First-principles data

At the LC-ωPBE level, an Ga3≡N• dangling bond near the HfO2/GaN(0001) interface (1.2 Å into the GaN from interface 2, the N face, (000-1), of GaN against HfO2, total charge 0, reaction: N• + H2 → N-H + H) (remark: one path at one site in one model; the released atom ends up bonded, not free; not checked against measurements) shows an energy change from the isolated neutral dangling bond and gaseous H2 to the initial state of 0.94 eV and an ETS − E(DB⁰) − E(H2, gas) of 1.28 eV.